rhombohedral KBS$_2$ (R$\bar{3}$c) by HSE12s → theoretical E$_{gap}$ 3.85 eV
triclinic Ni$_2$Pd$_2$CuAg (P$\bar{1}$) by PBEsol+DMFT → theoretical E$_{gap}$ 0.00 eV
(11$\bar{2}$0) hexagonal VNiGa surface (P6$_3$/mmc), 4.1 Å thick film by HSE06 → theoretical E$_{gap}$ 0.00 eV
(1 0 1) tetragonal Hf$_3$Zn$_2$ surface (P4/mmm), 12.7 Å thick film by HISS → theoretical E$_{gap}$ 0.00 eV
SrAg2Zn (R-3m) by HSE06 → theoretical E$_{gap}$ 0.00 eV
Ti2Al3, (100) film, about 8 Å thick ({110} on the underlying cubic axes), with Ge for the outermost Al by HISS → theoretical E$_{gap}$ 0.00 eV
triclinic Zn$_3$CdHg$_2$S$_6$ (P1) by r2SCAN → theoretical E$_{gap}$ 1.34 eV
MgTe (Fm-3m) by HSE06 → theoretical E$_{gap}$ 1.07 eV [experiment: MgTe (zincblende, F-43m): band gap = 3.4 eV (direct, low temperature)]